When a free-standing 0.4 nm thick (010) film of Ru2Si (Pnma) (2 atomic layers, 300 K, current along [001]) is calculated with RPBE on rescaled r2SCAN geometries (remark: not checked against measurements; very sensitive to the Fermi level), the ballistic conductance per unit width is 1.80 G₀/nm, the G$_{ballistic}$/A is 0.345 ×10¹⁵ S/m², the conductance per unit cross section relative to bulk in the ballistic limit is 0.647 and the σ/σ$_{bulk}$ in the constant relaxation time approximation with τ = τ$_{bulk}$ is 0.496. We ran rev-vdW-DF2 with HSE06 band edges on Zn$_\text{Sb}$ in antimonselite (antimony selenide) (Wyckoff position 4c, 6-fold coordinated by Se, mean distance 2.95 Å, elemental reservoirs) (remark: not checked against measurements) and found that its formation energy ΔE$_{f}$ with the Fermi level at the center of the bandgap is -0.08 eV and its favoured charge state with the Fermi energy at the middle of the band gap is -1 e. We ran DD-PBE0 on F at an interstitial site in amorphous In-Ga-Zn oxide (In:Ga:Zn = 1:3:6 at. ratio) (fluoride site at q = -1, F–Ga bond lengths 1.91 and 2.02 Å, Fermi level at the CBM, referenced to ½F$_{2}$) (remark: a learned potential made the glass; not checked against measurements; one site in one model) and found that its E$_{form}$, charge state -1 is -3.91 eV. We ran harmonic transition-state theory on rev-vdW-DF2 on the reaction Rh(cyclo[CH2CHCHCHCHCH])(EtCp)* → Rh(EtCp)* + cyclo[CH2CHCHCHCHCH]* on Rh(211) (remark: this method missed its lab check on barriers; a bond is so stretched that an adsorbate may be little more than its pieces) and found that its log10 of the forward rate coefficient in s⁻¹ at 200 °C is 9.8, its log10 of the forward rate coefficient in s⁻¹ at 300 °C is 10.3 and its log10 of the forward rate coefficient in s⁻¹ at 400 °C is 10.7. When a freestanding HfO$_{2}$ membrane with (-111) faces and 6 cation layers, derived from the monoclinic P21/c polymorph (no surface passivation, Gd incorporated on Hf sites of the second cation layer from the top, 2 per 44 Å² cell along with 1 oxygen vacancy) is calculated with PBEsol on r2SCAN+rVV10 geometries (remark: the same calculation in r2SCAN+rVV10 missed its lab check), the E$_{seg}$ vs. mid-film position (negative = favourable) is -0.347 eV per Gd. When W$_\text{i}$ in 2H-molybdenum disulfide is calculated with r2SCAN+rVV10 with HSE06 band edges (remark: a lower state may be missing; a charge may not be stable; a further charge may be stable), the lower end of the stable charge-state range is -2 e. When the gas-phase dissociation Mo(NH2)2⁻ → Mo(NH2)⁻ + NH2 is calculated with ωB97M-V//ωB97X-D3(BJ) (remark: not checked against measurements), the fragmentation energy at 0 K is 3.53 eV. When AlCl₂F adsorbed on the Al/Ni-terminated NiAl(110) surface is calculated with RPBE//rev-vdW-DF2 (remark: the same calculation in rev-vdW-DF2 missed its lab check), the adsorption energy ΔE$_{ads}$ (exothermic negative) is -0.95 eV and the E$_{form}$ using solid Al and HCl, HF and H$_{2}$ gases as references is -4.05 eV. When one HF molecule in amorphous SiOCN network in which 11% of the atoms are hydrogen (simulation cell Si$_{40}$O$_{40}$N$_{18}$C$_{10}$H$_{14}$) is calculated with transition-state theory on r2SCAN on r2SCAN+rVV10 geometries (remark: not checked against measurements; the glass is a bond-switching model; may hold only below about 10^0 Pa; for the intact gas, which may also react with the glass; uncertain by an order of magnitude or more; a real film may be far more permeable; in some cells one of the path's saddles is unconfirmed, so the barrier may be too low, or the gas only turns or shifts at the saddle), the 5-cell median of log₁₀ permeability at 25 °C in the dilute limit, with permeability in mol·m/(m²·s·Pa) is -13.1. When Ru_2/ZrN(100) (clean surface) (lowest total energy among the structures sampled, no cluster-surface reaction) is calculated with DFT (PBEsol) (remark: the same calculation in r2SCAN+rVV10 missed its lab check), the binding energy per atom relative to isolated adatoms (positive = bound) is 0.36 eV, the adatom detachment energy (one atom, final state an isolated adatom) is 0.71 eV, the energy per atom relative to the bulk metal is 2.04 eV and the per-atom atomisation energy of the adsorbed cluster into gas-phase atoms, leaving the clean slab is 5.72 eV. We ran HSE06 on r2SCAN geometries on an In atom (neighbours O at 2.10, 2.18, 2.18, 2.22, 2.25 and 2.34 Å; nearest metal Zn at 2.98 Å; 3.66 Å from the defect) at interstitial H (charge 0; as H on metal; nearest metals Zn at 1.7 Å, In at 1.9 Å, In at 3.4 Å, In at 3.5 Å and Zn at 3.6 Å) in amorphous In-Ga-Zn oxide (In:Ga:Zn = 3:1:1) (remark: a learned potential made the glass; the structure isn't a minimum in HSE06; this method's Ga and In couplings were 30 to 70% too small in two measured radicals; the isotropic part lacks core polarization; this form is never the stable one in HSE06) and found that its a$_{iso}$(¹¹⁵In) is -59.1 MHz, its A$_{min}$(¹¹⁵In) (hyperfine principal value of smallest magnitude) is -57.7 MHz, its ¹¹⁵In A-tensor principal value (middle by absolute value) is -59.1 MHz and its ¹¹⁵In hyperfine interaction along the principal axis of strongest coupling is -60.5 MHz. We ran r2SCAN-D4//ωB97X-D3(BJ) on the gas-phase dissociative electron attachment e⁻ + BBr3(py) → BBr2(py) + Br⁻ (py: pyridine) (remark: not checked against measurements) and found that its 0 K thermochemical limit for the reaction is -0.49 eV. We ran r2SCAN+rVV10 on one HF molecule in OSG (SiCOH) with two methyl groups per three Si atoms (modeled as Si$_{27}$C$_{18}$O$_{45}$H$_{54}$) (guest at the saddle point, in the migration bottleneck of one glass model, centred 1.94 Å from the nearest atom before gas insertion, tightest contact H to O 2.08 Å) (remark: the glass is a bond-switching model; one of the path's saddles is unconfirmed, so the barrier may be too low; a lower path may be missing) and found that its harmonic vibrational frequency of the guest's highest mode with the glass atoms frozen is 3890 cm^-1, its 2nd highest harmonic frequency of the guest (host atoms fixed) is 540 cm^-1, its 3rd highest guest harmonic frequency in the frozen-host approximation is 200 cm^-1, its 4th highest guest harmonic frequency in the frozen-host approximation is 100 cm^-1 and its 5th highest guest harmonic frequency in the frozen-host approximation is 90 cm^-1. We ran rev-vdW-DF2 on Mo(CH3C(CH2)(CH3)N)((CH3)3CN) adsorbed on Si-terminated tetragonal MoSi2(112) (remark: this method missed its lab check) and found that its E$_{form}$ using solid Mo and CH$_{4}$, NH$_{3}$ and H$_{2}$ gases as references is 4.01 eV. We ran r2SCAN+rVV10 on an unsaturated As bond with As, Ga and In back-bonds, one each, near the interface of Al$_{2}$O$_{3}$ on As-terminated In$_{0.5}$Ga$_{0.5}$As(001) (1.3 Å into the In0.5Ga0.5As from interface 1, the upper As-terminated (001) face of In0.5Ga0.5As against Al2O3, total charge 0, reaction: As• + HF → As-F + H) (remark: one path at one site in one model; the released atom ends up bonded, not free; an end point may not be fully relaxed; may include a change elsewhere in the stack; more than one step, with one saddle converged; the path dips below its start; not checked against measurements) and found that its forward activation energy is 1.24 eV. We ran transition-state theory on optB88-vdW//r2SCAN+rVV10 on the reaction MoCl5 → MoCl4* + Cl* at a full inhibitor layer of (dimethylamino)trimethylsilane (bound by SiMe3(NMe2) → SiC5H14N* + ½ H2; 2.0 per nm²) on bare Mo(110) (1.54 nm² cell, gas at 10 Pa) (remark: not checked against measurements; from a constrained structure, not a true saddle; the inhibitors move aside, over an unknown barrier; with estimated vibrations) and found that its base-10 logarithm of the per-site net rate in s⁻¹ at 250 °C, assuming no competing reactions is 4.1, its base-10 logarithm of the per-site net rate in s⁻¹ at 400 °C, assuming no competing reactions is 4.1 and its base-10 logarithm of the per-site net rate in s⁻¹ at 550 °C, assuming no competing reactions is 4.0. We ran r2SCAN + transition-state theory with r2SCAN vibrations on v$_\text{Al}$ in tetragonal vanadium trialuminide (Al$_{3}$V) (I4/mmm, no. 139) (Strukturbericht D0_22) (remark: this method missed its lab check on diffusion in compounds; uses lower magnetic states in which it wasn't relaxed) and found that its log₁₀(D$_{d}$ / cm² s⁻¹) of the defect itself at 300 °C, perpendicular to the c axis is -8.8. When the aqueous oxidation of the Si-H bond of SiH(SiH3)2-H (a cluster model of silicon) by Br2 (3 further explicit waters, etchant at 1 mol/L, one-step oxidation) is calculated with r2SCAN-D4/SMD//B3LYP-D4 (remark: this method missed its lab check), the ΔG$_{RC}$ relative to isolated reactants (T = 25 °C) is 28.5 kJ mol⁻¹ and the free energy of the product complex with respect to the isolated reactants at 25 °C is -214.8 kJ mol⁻¹. We ran r2SCAN+rVV10//rev-vdW-DF2 on the H-transfer step from adsorbed COH to the Ru(10-11) surface, COH* → CO* + H* (remark: the same calculation in rev-vdW-DF2 missed its lab check) and found that its reaction barrier measured from the adsorbed reactant is 1.03 eV. When an interstitial Li impurity in hydrogenated silicon carbonitride dielectric (amorphous SiCN:H, [H] = 39 at.%) (net charge 0, mean of per-cell minimum-energy sites) is calculated with r2SCAN meta-GGA (remark: not checked against measurements; the glass is a bond-switching model; charge or spin leaves the guest in some cells; the glass settled further in some cells), the solution energy relative to bulk Li is 0.20 eV and the E$_{sol}$ (ref. free Li atom) is -1.37 eV. When an Al atom (bonded to 3 O at 1.69 to 1.72 Å; 2.1 Å from the defect's centre; 4.6 Å into the amorphous Al2O3 from the interface at the Ga face (0001) of Al0.25Ga0.75N) at an O vacancy (charge +2; 4.8 Å into the amorphous Al2O3 from the interface at the Ga face (0001) of Al0.25Ga0.75N) in a stack of Al$_{2}$O$_{3}$/Al$_{0.25}$Ga$_{0.75}$N(0001) is calculated with HSE06 ΔSCF (remark: atoms' shifts narrowly missed their lab check; one small model of the interface; the glass has partly ordered; includes a wider rearrangement of the stack; the frozen core made Al's shifts 12% off in test molecules), the Al 2p CLS vs. the same atom with the defect absent is 1.89 eV. We ran HSE06 + Boltzmann transport with a constant mean free path on Lu4NiGa12 (Im-3m) (r2SCAN structure) (remark: not checked against measurements) and found that its three-axis average of the transverse orbital MR at a field-mean free path product of 100 T nm is 11 %, its three-axis average of the transverse orbital MR at a field-mean free path product of 1000 T nm is 290 %, its orbital magnetoresistance with field parallel to current (average of three axes, B times mean free path = 100 T nm) is 6.5 % and its orbital magnetoresistance with field parallel to current (average of three axes, B times mean free path = 1000 T nm) is 44 %. When the reaction Mg-O-H* + Hf(NMe2)4 → Mg-O-Hf(NMe2)3* + HNMe2 (next cycle's ligand exchange; following O-H* + MgCp2 → O-Mg(C5H5)* + CpH and then O-Mg(C5H5)* + H2O → O-Mg(OH)* + CpH; the grafted Mg is bonded to two O and one OH of the surface) on SiO$_{2}$(101) surface (α-cristobalite) bearing 4.9 OH/nm² as single silanols (periodic surface cell, 1.63 nm²) is calculated with RPBE//r2SCAN+rVV10 (remark: not checked against measurements; other bonds change too; the reference surface relaxed to a lower form), the E$_{ads}$ of the unreacted molecule (negative = bound) is 0.24 eV. When an O atom (bonded to 2 In and 1 Ga; to 2 In, 1 Ga and 1 Zn without the defect; 2.88 Å from the defect) at an O vacancy holding one H (charge +1; as H on metal; the missing O was bonded to 1 In, 2 Ga and 1 Zn; nearest metals Zn at 2.0 Å, Ga at 2.2 Å, In at 2.3 Å, Zn at 3.3 Å and Ga at 3.4 Å) in InGaZnO$_{4}$ with an amorphous structure is calculated with HSE06 on r2SCAN geometries (remark: such values missed their lab check; a learned potential made the glass; includes a lasting rearrangement of the glass; the sign means little, as η is near 1), the ¹⁷O quadrupole coupling constant (C_Q) is -2.45 MHz. We ran transition-state theory on optB88-vdW//r2SCAN+rVV10 on the reaction Ru(EtCp)2 → Ru(EtCp)* + EtCp* (Ru(EtCp)2 = bis(ethylcyclopentadienyl)ruthenium) at a full inhibitor layer of 3-hexyne (bound by hexyne → C6H9* + ½ H2; 3.4 per nm²), less one molecule per cell, on clean Co(0001) surface (10 Pa gas pressure, 1.47 nm² cell) (remark: not checked against measurements; from a constrained structure, not a true saddle; with estimated vibrations) and found that its log10 of the first-order rate constant for reaction of the adsorbed species, in s⁻¹, at 250 °C is -13.7. We ran r2SCAN meta-GGA on rock salt GaN with Er on 8.33% of the cation sites (stress-free, one quasi-random Ga44Er4N48 cell) (remark: the same calculation in r2SCAN+rVV10 missed its lab check) and found that its relative energy with respect to the wurtzite phase is 805.6 meV per formula unit. We ran PBE0-D3(BJ)//ωB97X-D3(BJ) on gas-phase CO⁺ formation via e⁻ + MoCl(CO)$_{2}$ → MoCl(CO) + CO⁺ + 2e⁻ (remark: not checked against measurements; a ground state's spin is unsure) and found that its 0 K thermochemical limit for the reaction is 15.41 eV. We ran r2SCAN+rVV10 on AsH$_{3}$ adsorbed on Cl-terminated Si(100)-(2×1) with one Cl per dimer atom (associative (non-dissociative) adsorption at 0.85 nm⁻²) and found that its net Bader charge of the adsorbate is 0.01 e and its VL shift upon adsorption is 0.00 eV. We ran ωB97M-V//ωB97X-D3(BJ) on the gas-phase ion-pair formation e⁻ + WSF2 → WF2⁺ + S⁻ + e⁻ (remark: not checked against measurements) and found that its 0 K thermochemical limit for the reaction is 11.73 eV. When antipolar orthorhombic ZrO$_{2}$ (space group Pbca) with substitutional tin at 3.12% of cation sites and charge-uncompensated vacancies at 3.12% of O sites (stress-free, Zr$_{31}$SnO$_{62}$ SQS supercell, one configuration) is calculated with HSE06 on r2SCAN+rVV10 geometries (remark: not checked against measurements), the calculated band gap (counting any defect levels) is 1.91 eV. We ran r2SCAN with HSE06 band edges on Cu$_\text{i}$ in rhombohedral yttrium oxyfluoride (R-3m, no. 166) (growth conditions chosen to minimise the dopant's formation energy, Cu chemical potential 0 eV referenced to the element) (remark: a lower state may be missing; an unsure finite-size correction; not checked against measurements) and found that its charge-state +3 formation energy (E$_{F}$ at the VB maximum) is -2.41 eV. When F in place of O at the 180° domain wall on (010) in polar orthorhombic (Pca21) HfO2 (with the tetragonal pattern kept and the polar layers in register, charge +1, defect at (0.25, 0.25, 0.25) of the non-polar parent's cell, 4-fold O site, one defect per 53 Å² of wall, wall moving with oxygen staying in its cation tetrahedron) is calculated with HSE06 on r2SCAN+rVV10 geometries (remark: not checked against measurements; uncorrected for its images' field, which can attract the wall), the activation energy for the domain wall to step through the defect (easier direction) is 0.007 eV, the migration barrier for the domain-wall step through the defect, harder direction is 0.434 eV, the overall DW propagation barrier across the defect site (easier direction) is 0.788 eV and the ΔE$_{barrier}$ for the DW to pass the defect, overall, harder direction is 0.789 eV.